We ran LAK on r²SCAN geometries on an In atom (bonded to 5 O at 2.06 to 2.27 Å) in InGaZnO4 in a low-density amorphous state at 5.24 g/cm³ (defect-free quenched configuration #4) (remark: such values missed their lab check, which had only other elements; a learned potential made the glass) and found that its quadrupole coupling C_Q of ¹¹⁵In is -227 MHz.